Simulation summary

## free-standing ZrO2 slab (parent phase: polar orthorhombic Pca21, orientation: (111), cation layers: 10), polar axis: c, adsorbates: none
r2SCAN+rVV10 results
remark: not checked against measurements; includes the effect of the field from its faces' net charge; it may have no barrier to the lower form; only metastable
ΔE above the lowest-energy configuration found for the same film: 3 meV per cation